substitutional In on an Hf site near the amorphous HfO$_{2}$/amorphous InGaZn$_{4}$O$_{7}$ interface, 0.7 Å into the amorphous HfO2 from interface 1, at a site bonded to 5 O; HISS (remark: one site in one model; a metastable level in HSE06; involves a charge at which the stack's own anions bond to each other; the same calculation in HSE06 missed its lab check); transition level above valence band of amorphous InGaZn4O7 (+1/0) 2.17 eV